First-principles data

HSE06 gives interstitial titanium (Tiᵢ) in Al₇BN₈ in Cm (ordered alloy) a distance from the Ti atom to its nearest neighbour, N (charge +4) of 1.77 Å, a distance from the Ti atom to its nearest neighbour, B (charge 0) of 1.91 Å and a distance from the Ti atom to its nearest neighbour, B (charge -2) of 1.86 Å.